Relaxed structures from a DFT study of these cases:
- C on O's site with added H near the interface of amorphous HfO2 on amorphous In2O3
- C on O's site near the interface of amorphous HfO2 on amorphous In2O3

They can include metastable forms and reference structures, such as a clean host or a free molecule. Learned potentials proposed many of the starting structures, and made any amorphous part.

A periodic cell (CHHf40In52O157, net moment 1 μB), relaxed in r2SCAN:
251
Lattice="11 0 0 0 11 0 0 0 26.2338" pbc="T T T"
O 10.898 9.51 0.013
Hf 5.392 5.498 0.171
O 5.843 9.51 0.236
O 9.525 7.193 0.275
Hf 7.74 8.214 0.252
O 10.977 4.59 0.41
O 1.1 0.869 0.532
In 9.828 0.241 0.619
O 3.797 6.553 0.562
O 7.73 0.886 0.736
In 1.73 5.763 0.745
O 2.734 3.73 0.977
O 2.803 9.723 1.104
In 5.737 0.385 1.389
In 0.782 2.922 1.38
In 4.35 8.368 1.456
O 3.798 1.324 1.592
O 8.678 9.408 1.71
O 6.567 7.485 1.845
O 9.93 1.988 1.85
In 7.96 2.862 1.99
O 5.551 4.7 1.969
In 10.687 8.421 1.95
O 1.452 7.358 2.17
In 2.142 0.199 2.438
O 6.111 2.087 2.619
In 4.212 3.137 2.705
O 8.356 4.785 2.761
O 1.066 4.833 2.867
O 0.208 10.269 3.096
O 5.61 10.199 3.221
O 1.389 2.007 3.264
In 6.643 5.888 3.299
O 4.196 7.587 3.406
In 7.407 9.058 3.362
In 10.168 5.35 3.576
O 9.924 7.471 3.712
In 2.364 6.525 3.849
In 10.305 1.425 3.878
O 8.268 2.016 4.059
O 3.53 4.559 4.219
In 6.361 0.968 4.542
O 2.682 10.636 4.487
O 4.358 2.038 4.649
O 7.134 7.436 4.644
O 10.452 3.446 4.697
In 1.6 3.645 4.652
In 4.207 9.135 4.833
O 7.872 10.384 4.917
In 0.833 9.69 5.086
O 6.484 4.849 5.181
O 2.25 8.116 5.368
In 8.35 3.524 5.557
O 9.238 5.494 5.643
O 1.301 5.624 5.573
O 10.665 0.507 5.695
In 9.091 7.541 5.679
In 4.832 3.728 5.862
In 3.199 0.925 6.136
O 6.702 2.355 6.222
O 5.088 10.746 6.178
O 1.802 2.58 6.453
O 4.701 7.953 6.546
O 10.431 8.937 6.494
In 6.266 6.477 6.565
In 8.956 10.522 6.669
In 10.777 4.947 7.014
In 2.72 6.742 7.035
O 7.652 8.034 7.195
O 4.48 5.338 7.305
O 9.601 3.138 7.395
In 0.273 1.601 7.514
O 4.198 2.379 7.491
O 1.869 10.887 7.588
In 5.708 9.331 7.837
In 5.984 1.317 7.852
O 1.634 5.031 8.101
O 7.397 10.714 8.113
O 10.174 6.567 8.223
O 7.366 5.318 8.297
O 10.109 0.127 8.394
In 2.853 3.489 8.608
In 0.435 9.263 8.557
O 1.8 7.684 8.65
In 8.345 7.206 9.034
O 4.707 10.925 9.04
O 5.83 7.646 9.146
In 8.5 3.575 9.277
O 1.423 2.098 9.385
O 6.692 2.335 9.5
In 5.586 5.446 9.483
In 2.68 0.312 9.597
In 0.71 6.04 9.694
O 9.629 8.911 9.664
O 10.38 4.376 9.862
In 8.635 10.925 9.973
O 3.939 4.36 10.106
O 1.457 9.897 10.462
O 9.26 1.916 10.661
In 5.592 1.117 10.867
O 6.617 10.242 10.961
In 0.221 2.879 11.053
O 7.865 7.566 11.091
In 5.723 8.332 11.098
O 7.85 4.428 11.171
O 3.582 1.256 11.29
O 3.818 7.277 11.316
O 1.545 4.715 11.518
C 6.557 5.022 11.476
O 0.496 7.156 11.457
In 9.755 8.368 11.741
In 2.136 8.494 11.826
H 5.924 4.241 11.9
In 3.53 5.269 11.983
O 9.056 10.36 12.01
In 8.246 2.801 12.468
O 6.709 1.395 12.566
O 0.888 1.613 12.747
O 10.181 3.72 12.882
In 0.1 5.552 12.93
In 7.396 6.45 12.914
In 2.96 2.188 13.062
O 4.379 3.669 13.161
O 6.064 8.536 13.178
In 7.207 10.405 13.173
O 0.272 9.077 13.3
O 9.408 6.946 13.378
In 10.415 10.982 13.422
O 3.271 8.99 13.517
O 9.224 1.623 14.021
O 3.829 6.053 14.063
O 1.566 3.942 14.22
O 7.188 3.624 14.296
O 3.631 0.943 14.581
Hf 0.103 2.658 14.603
O 8.815 9.462 14.606
O 6.294 6.263 14.716
Hf 4.641 7.988 14.74
O 0.657 6.405 14.763
In 2.253 10.329 14.751
Hf 5.337 4.319 14.868
O 6.868 0.354 15.137
Hf 10.415 8.076 15.103
O 0.536 0.534 15.153
Hf 2.357 5.504 15.497
Hf 7.917 2.205 15.626
O 9.684 3.644 15.668
O 1.214 8.787 15.717
O 3.555 3.867 15.934
O 6.288 8.54 15.865
O 3.866 9.7 16.083
Hf 4.904 0.589 16.198
O 9.062 6.509 16.213
O 5.873 2.569 16.287
O 3.4 7.145 16.3
Hf 8.049 10.048 16.47
O 9.14 0.804 16.575
O 0.889 2.463 16.6
Hf 7.082 6.852 16.605
O 5.699 5.282 16.805
O 9.986 9.25 16.863
Hf 9.367 4.74 17.29
Hf 0.102 0.776 17.386
O 1.733 5.073 17.371
Hf 2.313 8.509 17.376
O 8.053 3.205 17.491
O 6.252 10.745 17.499
O 3.624 1.139 17.611
Hf 2.559 3.126 17.65
O 7.804 8.361 17.838
O 1.479 10.372 17.889
Hf 6.257 3.92 18.071
O 0.677 7.487 18.141
O 7.649 5.584 18.32
O 4.396 3.384 18.563
O 10.601 4.462 18.78
Hf 9.929 8.609 18.832
O 8.496 10.373 18.8
O 1.491 1.662 18.946
O 10.079 1.555 19.023
Hf 6.572 9.666 19.131
O 3.172 9.018 19.208
Hf 2.91 0.129 19.374
Hf 1.206 5.83 19.374
O 5.821 7.816 19.393
O 2.121 3.887 19.624
O 3.15 6.265 19.588
O 9.066 7.184 19.916
O 4.952 10.703 19.91
Hf 0.228 2.926 20.122
O 6.101 4.46 20.125
Hf 7.131 6.397 20.268
O 10.497 9.887 20.265
Hf 8.944 0.584 20.409
Hf 4.072 3.63 20.52
O 7.192 1.779 20.557
Hf 4.026 7.651 20.555
O 0.513 7.41 20.675
O 3.643 1.672 20.794
O 7.191 10.216 21.046
O 0.289 4.906 21.182
O 1.93 10.713 21.207
O 9.573 2.476 21.32
O 8.431 5.114 21.301
Hf 5.624 0.745 21.537
O 5.485 6.665 21.595
Hf 7.45 3.458 21.814
Hf 0.85 9.078 21.76
Hf 9.892 6.52 21.854
O 1.077 2.449 21.98
O 3.194 4.713 21.952
O 7.813 7.578 21.996
O 5.367 2.821 22.146
O 2.781 8.002 22.1
O 9.32 0.109 22.358
O 10.013 8.514 22.66
O 4.254 10.881 22.712
Hf 2.48 1.044 22.806
Hf 8.048 9.547 22.885
Hf 1.306 4.429 23.021
O 6.485 4.75 23.206
Hf 10.231 1.761 23.269
O 0.555 6.411 23.271
O 6.774 0.285 23.48
O 8.206 2.711 23.47
Hf 6.6 6.754 23.463
Hf 4.44 4.376 23.566
O 6.187 8.785 23.664
O 0.817 0.557 23.794
O 2.975 2.81 23.792
O 9.07 6.291 23.909
O 1.168 8.992 23.85
O 10.735 3.636 23.999
O 4.664 6.364 24.149
Hf 2.648 7.286 24.081
O 2.533 5.219 24.439
Hf 5.048 10.284 24.532
Hf 10.472 7.865 24.713
O 3.154 0.426 24.838
O 8.595 9.044 24.812
O 3.542 8.905 24.928
O 9.364 1.084 24.997
Hf 7.438 1.754 25.086
In 9.398 4.748 25.328
O 4.96 3.823 25.453
O 5.494 1.117 25.558
O 6.88 6.578 25.565
O 1.272 7.326 25.632
Hf 1.797 10.104 25.557
In 3.521 2.232 25.872
O 7.868 3.543 26.116

A periodic cell (CHHf40In52O157, charge +3), relaxed in r2SCAN:
251
Lattice="11 0 0 0 11 0 0 0 26.2338" pbc="T T T"
O 10.875 9.501 0.019
Hf 5.458 5.54 0.194
Hf 7.718 8.173 0.228
O 9.525 7.171 0.27
O 5.838 9.492 0.251
O 10.987 4.584 0.394
O 1.077 0.855 0.529
In 9.852 0.246 0.627
In 1.766 5.72 0.619
O 3.803 6.502 0.567
O 7.739 0.846 0.752
O 2.73 3.692 0.964
O 2.777 9.703 1.115
In 5.722 0.357 1.384
In 0.769 2.911 1.361
In 4.314 8.331 1.429
O 3.792 1.298 1.59
O 6.419 7.263 1.623
O 8.627 9.283 1.746
O 9.923 1.979 1.885
O 5.62 4.58 1.922
In 10.687 8.357 1.918
In 7.945 2.816 1.966
O 1.457 7.285 2.083
In 2.109 0.189 2.418
In 4.223 3.126 2.65
O 8.454 4.757 2.619
O 6.109 2.028 2.655
O 1.074 4.757 2.858
O 0.142 10.263 3.051
In 6.757 5.82 3.152
O 1.352 1.968 3.255
O 5.552 10.197 3.252
O 4.191 7.623 3.427
In 7.401 9.176 3.394
In 10.208 5.318 3.52
In 2.369 6.499 3.76
O 10.168 7.465 3.83
In 10.296 1.442 3.917
O 8.262 2.056 4.091
O 3.549 4.58 4.138
O 7.286 7.42 4.428
O 2.559 10.691 4.537
In 6.29 1.015 4.575
In 1.69 3.58 4.584
O 4.271 2.076 4.657
O 10.546 3.408 4.844
In 4.084 9.242 4.766
In 0.706 9.621 5.001
O 7.761 10.459 4.964
O 6.426 4.909 5.086
O 2.167 8.118 5.278
O 9.181 5.381 5.463
O 1.36 5.584 5.527
In 8.284 3.517 5.571
O 10.576 0.467 5.74
In 4.798 3.778 5.81
In 9.235 7.396 5.754
In 6.096 6.748 6.068
In 3.126 0.988 6.175
O 6.624 2.438 6.254
O 5.008 10.89 6.25
O 1.734 2.623 6.503
O 4.613 8.144 6.518
O 10.398 8.955 6.566
In 8.872 10.466 6.688
In 10.853 4.697 6.766
In 2.52 6.785 6.933
O 7.587 7.955 7.038
O 4.378 5.533 7.06
In 0.202 1.538 7.53
O 9.577 3.07 7.489
O 4.177 2.533 7.552
O 1.797 10.964 7.683
O 10.002 6.358 7.783
In 5.916 1.379 7.884
In 5.6 9.419 7.867
O 7.308 10.693 8.085
O 1.526 5.064 8.171
O 7.287 5.168 8.517
O 9.981 0.039 8.551
O 1.677 7.758 8.57
In 0.385 9.379 8.574
In 2.786 3.558 8.703
In 8.252 7.049 8.811
In 5.314 5.71 8.95
O 4.632 10.987 9.127
O 5.949 7.732 9.191
In 8.526 3.622 9.296
O 1.322 2.171 9.395
In 0.36 6.3 9.452
O 6.937 2.018 9.615
In 2.595 0.397 9.667
O 9.763 8.201 9.752
In 8.389 0.212 9.995
O 4.192 4.444 10.044
O 10.24 4.637 10.151
O 1.368 9.935 10.486
O 9.297 2.106 10.774
O 6.633 10.187 10.95
In 5.478 1.04 10.95
In 0.243 2.995 11.039
O 7.497 6.772 11.099
O 3.874 7.253 11.242
In 5.662 8.367 11.189
O 3.493 1.409 11.314
O 7.541 4.546 11.34
O 0.737 7.02 11.454
O 1.866 4.304 11.737
C 7.246 5.703 11.728
In 2.197 8.516 11.738
In 9.916 8.307 11.81
In 3.732 5.288 11.943
O 9.1 10.308 11.871
In 8.199 2.72 12.488
O 6.727 1.295 12.555
H 6.726 5.826 12.693
O 0.758 1.79 12.775
In 0.491 5.526 12.925
In 2.892 2.473 13.051
O 4.586 3.752 13.111
O 9.994 4.048 13.105
O 5.936 8.693 13.216
In 7.267 10.341 13.211
In 10.425 0.068 13.317
O 0.292 9.148 13.273
O 9.625 6.958 13.388
O 3.212 9.093 13.433
O 9.237 1.681 14.042
O 4.036 6.113 14.159
O 7.301 3.605 14.252
O 1.544 4.004 14.323
In 8.7 5.323 14.315
O 3.605 1.138 14.532
O 8.848 9.519 14.583
Hf 0.085 2.694 14.689
O 6.753 6.027 14.738
Hf 4.565 8.166 14.723
In 2.277 10.498 14.676
O 0.781 6.49 14.799
Hf 5.371 4.375 14.896
O 6.899 0.393 15.145
O 0.514 0.597 15.119
Hf 10.551 8.199 15.081
Hf 2.448 5.584 15.599
Hf 7.904 2.167 15.692
O 9.616 3.77 15.712
O 1.294 8.939 15.678
O 6.232 8.496 15.835
O 3.583 3.901 15.918
O 3.917 9.825 15.936
Hf 4.891 0.66 16.158
O 5.889 2.655 16.229
O 9.081 6.434 16.197
O 3.383 7.267 16.327
Hf 8.082 10.071 16.474
O 9.154 0.845 16.588
O 0.832 2.511 16.628
Hf 7.021 6.882 16.632
O 5.611 5.374 16.84
O 10.042 9.315 16.846
Hf 0.105 0.79 17.427
O 1.781 5.096 17.407
Hf 2.251 8.556 17.419
Hf 9.315 4.744 17.477
O 6.25 10.762 17.455
O 3.62 1.167 17.577
O 8.013 3.201 17.556
Hf 2.56 3.139 17.676
O 7.867 8.385 17.768
O 1.48 10.408 17.924
Hf 6.211 3.979 18.09
O 0.668 7.5 18.111
O 7.631 5.612 18.332
O 4.393 3.376 18.574
O 10.642 4.472 18.831
Hf 9.929 8.636 18.835
O 8.501 10.399 18.773
O 1.515 1.698 18.937
O 10.099 1.575 19.035
Hf 6.574 9.701 19.112
O 3.218 9.071 19.162
O 5.86 7.834 19.331
Hf 2.938 0.164 19.399
Hf 1.239 5.851 19.416
O 2.146 3.909 19.644
O 3.163 6.321 19.576
O 9.055 7.209 19.891
O 4.977 10.728 19.909
O 6.084 4.489 20.122
Hf 0.26 2.929 20.168
Hf 7.126 6.429 20.304
O 10.491 9.912 20.258
Hf 8.948 0.599 20.421
Hf 4.042 7.714 20.532
O 7.203 1.793 20.564
Hf 4.085 3.641 20.555
O 0.507 7.434 20.643
O 3.652 1.683 20.803
O 7.214 10.22 21.029
O 0.316 4.912 21.197
O 1.932 10.734 21.19
O 9.591 2.477 21.331
O 8.457 5.113 21.255
Hf 5.649 0.757 21.563
O 5.476 6.731 21.563
Hf 7.469 3.47 21.818
Hf 0.852 9.098 21.756
Hf 9.91 6.519 21.853
O 1.101 2.457 21.995
O 3.211 4.735 21.973
O 7.824 7.569 21.997
O 2.783 8.046 22.059
O 5.38 2.823 22.155
O 9.326 0.116 22.362
O 10.016 8.52 22.644
O 4.256 10.885 22.711
Hf 2.49 1.048 22.823
Hf 8.059 9.555 22.882
Hf 1.323 4.434 23.046
O 6.478 4.787 23.141
O 0.622 6.442 23.231
Hf 10.239 1.767 23.288
Hf 6.565 6.786 23.446
O 6.776 0.296 23.466
O 8.206 2.722 23.476
Hf 4.459 4.382 23.594
O 6.18 8.808 23.646
O 0.822 0.565 23.802
O 2.993 2.816 23.797
O 1.168 9.017 23.828
O 9.162 6.278 23.887
O 10.744 3.644 24.001
Hf 2.642 7.298 24.04
O 4.65 6.387 24.126
O 2.526 5.228 24.484
Hf 5.037 10.284 24.532
Hf 10.474 7.863 24.696
O 3.153 0.422 24.849
O 8.581 9.015 24.8
O 3.537 8.903 24.926
O 9.368 1.074 25.002
Hf 7.449 1.742 25.084
In 9.389 4.755 25.338
O 4.991 3.849 25.464
O 6.956 6.526 25.464
O 5.503 1.109 25.564
O 1.28 7.362 25.603
Hf 1.785 10.093 25.552
In 3.553 2.235 25.862
O 7.88 3.514 26.108

A periodic cell (CHHf40In52O157, charge +1), relaxed in r2SCAN:
251
Lattice="11 0 0 0 11 0 0 0 26.2338" pbc="T T T"
O 10.9 9.515 0.022
Hf 5.389 5.487 0.162
O 9.527 7.205 0.292
Hf 7.743 8.217 0.255
O 5.836 9.511 0.256
O 10.962 4.591 0.43
O 1.102 0.875 0.538
In 9.821 0.238 0.619
O 3.795 6.539 0.577
O 7.725 0.892 0.745
In 1.727 5.758 0.733
O 2.731 3.728 0.984
O 2.797 9.726 1.112
In 5.732 0.386 1.395
In 0.779 2.916 1.376
In 4.338 8.363 1.438
O 3.798 1.327 1.602
O 8.681 9.419 1.721
O 9.93 1.981 1.86
O 6.586 7.502 1.871
In 10.686 8.42 1.946
In 7.96 2.854 1.988
O 5.555 4.702 1.972
O 1.449 7.354 2.166
In 2.139 0.202 2.438
O 6.11 2.089 2.634
In 4.213 3.142 2.702
O 8.353 4.763 2.803
O 1.072 4.836 2.878
O 0.214 10.264 3.108
O 5.614 10.214 3.249
O 1.389 2.008 3.271
In 6.645 5.891 3.298
O 4.194 7.599 3.4
In 7.404 9.056 3.361
In 10.174 5.35 3.573
O 9.934 7.47 3.72
In 2.365 6.526 3.839
In 10.31 1.424 3.882
O 8.273 2.001 4.068
O 3.532 4.565 4.221
In 6.362 0.969 4.544
O 2.682 10.639 4.498
O 4.349 2.046 4.655
O 10.455 3.447 4.703
In 1.602 3.647 4.651
O 7.141 7.434 4.652
In 4.21 9.143 4.825
O 7.871 10.371 4.929
In 0.837 9.684 5.085
O 6.481 4.858 5.185
O 2.256 8.114 5.365
In 8.348 3.53 5.539
O 9.243 5.493 5.649
O 1.308 5.626 5.577
O 10.667 0.502 5.698
In 9.095 7.538 5.679
In 4.832 3.734 5.86
In 3.196 0.933 6.136
O 6.698 2.364 6.218
O 5.089 10.76 6.185
O 1.794 2.581 6.455
O 4.711 7.968 6.538
O 10.436 8.933 6.492
In 6.269 6.488 6.562
In 8.959 10.517 6.67
In 10.776 4.94 7.017
In 2.715 6.737 7.025
O 7.662 8.037 7.198
O 4.476 5.354 7.289
O 9.593 3.132 7.387
In 0.269 1.598 7.512
O 4.193 2.39 7.49
O 1.871 10.887 7.586
In 5.978 1.32 7.842
In 5.712 9.338 7.835
O 1.635 5.026 8.096
O 7.396 10.72 8.104
O 10.178 6.563 8.223
O 7.357 5.325 8.288
O 10.108 0.122 8.391
In 2.847 3.486 8.618
O 1.798 7.679 8.634
In 0.437 9.256 8.559
In 8.353 7.203 9.034
O 4.704 10.93 9.029
O 5.822 7.655 9.138
In 8.496 3.567 9.271
O 1.419 2.092 9.378
O 6.684 2.337 9.488
In 5.585 5.456 9.482
In 2.68 0.309 9.596
In 0.716 6.031 9.695
O 9.632 8.911 9.659
O 10.384 4.361 9.836
In 8.633 10.92 9.973
O 3.936 4.377 10.096
O 1.467 9.885 10.448
O 9.252 1.914 10.647
In 5.593 1.115 10.861
O 6.617 10.238 10.942
In 0.214 2.875 11.053
O 7.868 7.562 11.08
In 5.724 8.327 11.095
O 7.845 4.426 11.156
O 3.584 1.273 11.269
O 3.811 7.283 11.307
O 0.493 7.154 11.447
O 1.543 4.718 11.5
C 6.561 5.028 11.471
In 9.754 8.367 11.742
In 2.124 8.494 11.843
H 5.92 4.253 11.893
In 3.526 5.274 11.984
O 9.056 10.36 12.004
In 8.243 2.804 12.468
O 6.711 1.39 12.554
O 0.892 1.615 12.737
O 10.178 3.721 12.865
In 0.104 5.549 12.931
In 7.397 6.453 12.917
In 2.959 2.188 13.059
O 4.377 3.671 13.148
O 6.074 8.534 13.166
In 7.208 10.405 13.173
O 0.283 9.074 13.283
O 9.408 6.946 13.373
In 10.399 10.967 13.445
O 3.28 8.999 13.51
O 9.226 1.627 14.013
O 3.823 6.058 14.053
O 1.562 3.949 14.207
O 7.186 3.618 14.286
O 3.638 0.943 14.57
Hf 0.105 2.658 14.599
O 8.833 9.476 14.595
O 6.289 6.261 14.71
Hf 4.641 7.992 14.742
O 0.66 6.406 14.758
In 2.259 10.333 14.755
Hf 5.337 4.314 14.867
O 6.873 0.353 15.131
O 0.542 0.538 15.147
Hf 10.416 8.07 15.109
Hf 2.359 5.505 15.497
Hf 7.921 2.205 15.625
O 9.683 3.645 15.66
O 1.214 8.789 15.712
O 6.304 8.541 15.847
O 3.554 3.865 15.925
O 3.875 9.699 16.076
Hf 4.907 0.591 16.197
O 9.063 6.509 16.207
O 5.876 2.57 16.281
O 3.402 7.148 16.294
Hf 8.049 10.046 16.471
O 9.145 0.802 16.569
O 0.889 2.467 16.594
Hf 7.085 6.851 16.603
O 5.703 5.278 16.799
O 9.979 9.235 16.861
Hf 9.369 4.739 17.289
Hf 0.105 0.783 17.389
O 1.737 5.075 17.37
Hf 2.31 8.509 17.378
O 8.056 3.204 17.489
O 6.255 10.744 17.495
O 3.624 1.139 17.606
Hf 2.56 3.127 17.65
O 7.795 8.359 17.838
O 1.479 10.373 17.883
Hf 6.26 3.921 18.072
O 0.678 7.487 18.141
O 7.651 5.584 18.319
O 4.396 3.387 18.56
O 10.603 4.462 18.779
Hf 9.928 8.608 18.836
O 8.497 10.37 18.799
O 1.491 1.664 18.942
O 10.079 1.555 19.025
Hf 6.571 9.667 19.132
O 3.171 9.017 19.207
Hf 2.91 0.129 19.373
Hf 1.207 5.83 19.376
O 5.82 7.818 19.403
O 2.12 3.886 19.625
O 3.152 6.261 19.594
O 9.063 7.185 19.92
O 4.952 10.707 19.906
Hf 0.227 2.926 20.124
O 6.101 4.461 20.126
Hf 7.129 6.397 20.271
O 10.496 9.887 20.268
Hf 8.944 0.583 20.411
Hf 4.07 3.634 20.519
O 7.192 1.779 20.562
Hf 4.025 7.65 20.56
O 0.511 7.41 20.676
O 3.643 1.673 20.794
O 7.189 10.216 21.05
O 0.288 4.905 21.185
O 1.931 10.712 21.207
O 9.572 2.474 21.324
O 8.429 5.115 21.308
Hf 5.62 0.748 21.534
O 5.483 6.662 21.606
Hf 7.45 3.458 21.818
Hf 0.848 9.078 21.761
Hf 9.892 6.52 21.855
O 1.074 2.446 21.983
O 3.193 4.712 21.958
O 7.812 7.577 22.003
O 5.366 2.824 22.147
O 2.78 8.001 22.105
O 9.319 0.108 22.362
O 10.012 8.513 22.665
O 4.256 10.88 22.715
Hf 2.479 1.043 22.805
Hf 8.047 9.546 22.888
Hf 1.306 4.427 23.023
O 6.486 4.746 23.219
Hf 10.232 1.757 23.271
O 0.552 6.409 23.275
O 6.774 0.286 23.488
O 8.21 2.717 23.478
Hf 6.601 6.751 23.469
Hf 4.44 4.37 23.565
O 6.191 8.782 23.682
O 0.818 0.552 23.8
O 2.973 2.807 23.796
O 9.068 6.291 23.922
O 1.167 8.989 23.854
O 10.742 3.63 24.009
Hf 2.648 7.284 24.081
O 4.666 6.355 24.166
O 2.529 5.218 24.448
Hf 5.047 10.285 24.532
Hf 10.47 7.862 24.715
O 3.154 0.422 24.841
O 8.6 9.049 24.82
O 3.542 8.899 24.941
O 9.36 1.084 25.003
Hf 7.434 1.751 25.084
In 9.397 4.732 25.32
O 4.957 3.81 25.455
O 5.491 1.111 25.567
O 6.877 6.583 25.582
O 1.27 7.327 25.636
Hf 1.795 10.103 25.554
In 3.515 2.228 25.872
O 7.864 3.543 26.126

A periodic cell (CHHf40In52O157, charge +4, net moment 1 μB), relaxed in r2SCAN:
251
Lattice="11 0 0 0 11 0 0 0 26.2338" pbc="T T T"
O 10.862 9.491 0.023
Hf 7.718 8.133 0.247
Hf 5.619 5.429 0.289
O 9.521 7.156 0.288
O 5.802 9.436 0.298
O 10.995 4.549 0.422
O 1.052 0.843 0.545
In 1.822 5.653 0.497
O 3.914 6.368 0.49
In 9.828 0.233 0.623
O 7.721 0.847 0.75
O 2.737 3.652 0.987
O 2.728 9.681 1.094
In 4.21 8.25 1.288
In 5.716 0.302 1.419
In 0.764 2.883 1.401
O 3.788 1.26 1.615
O 6.523 7.098 1.6
O 8.629 9.271 1.764
O 9.912 1.94 1.925
In 10.73 8.303 1.896
In 7.929 2.777 2.002
O 5.659 4.497 2.032
O 1.511 7.197 2.008
In 2.102 0.157 2.421
O 6.104 1.96 2.694
In 4.221 3.071 2.702
O 8.446 4.69 2.717
O 1.081 4.693 2.905
O 0.187 10.185 3.072
In 6.771 5.804 3.237
O 1.349 1.917 3.293
O 4.192 7.588 3.302
O 5.608 10.186 3.336
In 7.468 9.173 3.45
In 10.222 5.27 3.539
In 2.384 6.436 3.722
O 10.247 7.419 3.834
In 10.292 1.394 3.956
O 8.259 2.007 4.122
O 3.547 4.572 4.187
O 7.342 7.412 4.476
In 6.303 0.993 4.618
In 1.69 3.534 4.62
O 2.623 10.636 4.557
O 4.263 2.093 4.707
In 4.137 9.155 4.691
O 10.537 3.355 4.891
In 0.779 9.575 5.005
O 7.8 10.443 5.029
O 6.425 4.929 5.164
O 2.251 8.039 5.272
O 9.195 5.354 5.489
In 8.298 3.494 5.569
O 1.34 5.542 5.557
O 10.6 0.411 5.768
In 9.347 7.358 5.773
In 4.788 3.81 5.873
In 3.136 0.969 6.188
In 6.244 6.736 6.201
O 6.616 2.474 6.258
O 5.054 10.968 6.322
O 1.723 2.57 6.518
O 4.781 8.188 6.457
O 10.516 8.911 6.585
In 8.91 10.369 6.74
In 10.86 4.641 6.806
In 2.519 6.7 6.935
O 7.752 8.021 7.07
O 4.408 5.595 7.16
O 9.555 3.05 7.526
In 0.198 1.511 7.552
O 4.159 2.563 7.598
O 1.829 10.946 7.715
O 10.051 6.34 7.785
In 5.912 1.398 7.863
In 5.627 9.47 7.864
O 7.344 10.721 8.13
O 1.548 5.008 8.218
O 7.237 5.262 8.456
O 1.766 7.706 8.6
In 0.475 9.343 8.563
O 10.027 10.987 8.573
In 2.8 3.527 8.836
In 8.325 7.058 8.85
In 5.294 5.825 9.086
O 6.062 7.827 9.2
O 4.636 10.986 9.155
In 8.456 3.675 9.283
O 1.276 2.162 9.439
In 0.392 6.282 9.478
O 6.908 2.075 9.57
In 2.587 0.404 9.695
O 9.908 8.162 9.752
In 8.426 0.289 9.987
O 4.267 4.405 10.108
O 10.181 4.684 10.14
O 1.457 9.853 10.489
O 9.225 2.161 10.762
In 5.481 1.104 10.893
O 6.66 10.321 11.039
In 0.16 3.041 11.088
O 7.647 6.807 11.115
O 4.096 7.159 11.106
In 5.843 8.385 11.221
O 3.497 1.487 11.269
O 7.45 4.606 11.296
O 0.845 6.967 11.504
In 2.389 8.398 11.618
O 1.898 4.23 11.766
C 7.606 5.747 11.846
In 10.07 8.405 11.787
O 9.14 10.352 11.83
In 3.727 5.245 11.961
In 8.21 2.916 12.528
O 6.586 1.592 12.579
O 0.73 1.741 12.747
H 5.377 2.846 12.905
In 2.768 2.441 13.032
O 10.067 3.963 12.991
In 0.388 5.545 13.017
O 4.701 3.54 13.145
O 6.097 8.733 13.223
In 7.284 10.517 13.202
In 10.393 0.091 13.35
O 0.397 9.236 13.284
O 9.701 7.115 13.399
O 3.329 8.946 13.354
O 9.151 1.699 13.996
O 3.835 5.882 13.997
In 8.087 5.902 14.034
O 1.49 4.01 14.328
O 7.253 3.87 14.36
O 3.575 1.116 14.463
O 8.904 9.632 14.535
In 2.332 10.421 14.534
Hf 0.042 2.679 14.692
Hf 4.748 8.118 14.713
O 6.16 6.368 14.876
O 0.69 6.506 14.903
Hf 10.603 8.307 15.05
O 6.881 0.421 15.115
O 0.53 0.582 15.101
Hf 5.295 4.437 15.063
Hf 2.37 5.568 15.575
Hf 7.912 2.233 15.684
O 9.611 3.669 15.71
O 1.377 8.966 15.653
O 4.037 9.801 15.789
O 3.537 3.875 15.925
O 6.383 8.643 15.895
Hf 4.899 0.646 16.133
O 8.687 6.342 16.076
O 5.883 2.633 16.236
O 3.446 7.223 16.229
O 9.141 0.867 16.549
Hf 8.082 10.073 16.452
O 0.86 2.479 16.615
O 10.065 9.351 16.817
Hf 6.84 6.974 16.908
O 5.619 5.254 16.971
Hf 0.095 0.759 17.396
Hf 9.268 4.744 17.36
O 1.779 5.079 17.398
Hf 2.245 8.489 17.386
O 3.592 1.106 17.546
O 6.251 10.808 17.484
O 8.03 3.171 17.568
Hf 2.544 3.115 17.682
O 7.984 8.396 17.803
O 0.624 7.465 18.022
O 1.407 10.326 17.973
Hf 6.251 3.879 18.2
O 7.646 5.559 18.408
O 4.394 3.294 18.594
O 10.604 4.483 18.749
O 8.493 10.435 18.759
O 1.512 1.683 18.931
Hf 9.957 8.648 18.851
O 10.095 1.563 19.017
O 5.899 7.737 19.046
O 3.292 9.104 19.006
Hf 6.591 9.692 19.097
Hf 2.925 0.15 19.366
Hf 1.189 5.841 19.369
O 3.087 6.423 19.466
O 2.133 3.916 19.632
O 9.008 7.274 19.93
O 4.965 10.613 19.977
Hf 0.22 2.94 20.124
O 6.045 4.472 20.182
Hf 7.139 6.418 20.316
O 10.451 9.947 20.287
Hf 8.943 0.601 20.419
Hf 4.008 7.787 20.424
O 0.443 7.483 20.544
O 7.167 1.8 20.557
Hf 4.066 3.59 20.565
O 3.662 1.636 20.795
O 7.23 10.198 21.027
O 0.278 4.919 21.152
O 1.923 10.723 21.164
O 9.571 2.477 21.325
O 8.454 5.105 21.253
O 5.477 6.896 21.433
Hf 5.65 0.728 21.583
Hf 0.825 9.107 21.731
Hf 7.434 3.48 21.829
Hf 9.899 6.524 21.846
O 3.2 4.737 21.945
O 1.091 2.463 21.953
O 2.757 8.093 21.952
O 7.822 7.529 22.063
O 5.356 2.801 22.191
O 9.298 0.133 22.385
O 10.002 8.52 22.646
O 4.234 10.893 22.736
Hf 2.471 1.052 22.803
Hf 8.065 9.55 22.893
Hf 1.319 4.431 22.993
O 6.411 4.854 23.067
O 0.711 6.482 23.101
Hf 10.223 1.78 23.283
Hf 6.409 6.857 23.407
O 6.762 0.334 23.477
O 8.188 2.787 23.509
Hf 4.422 4.387 23.592
O 6.157 8.871 23.632
O 0.803 0.581 23.793
O 2.973 2.816 23.781
O 1.156 9.037 23.805
O 9.314 6.249 23.921
O 4.508 6.444 23.9
Hf 2.587 7.309 23.949
O 10.761 3.649 23.986
O 2.485 5.216 24.485
Hf 5.002 10.299 24.546
Hf 10.46 7.867 24.695
O 8.57 9.009 24.814
O 3.129 0.436 24.859
O 3.507 8.895 24.925
O 9.349 1.125 25.019
Hf 7.42 1.761 25.091
In 9.412 4.713 25.344
O 5.008 3.845 25.449
O 6.898 6.557 25.382
Hf 1.755 10.107 25.531
O 5.488 1.09 25.603
O 1.261 7.335 25.564
In 3.558 2.23 25.871
O 7.815 3.573 26.152
